DFT results

compound, symmetry, system, theory, result
SnZrS₄, "P2/m, monoclinic", "free-standing 2D crystal, 3 layers", r2SCANh, calculated energy gap 0.99 eV
Mo₂WHf₅N₈, "Pm, monoclinic", -, PET-OMat-S (machine-learned potential), isotropic aggregate V_S 3.854 km s⁻¹; elastic Debye temperature θ_D 568.5 K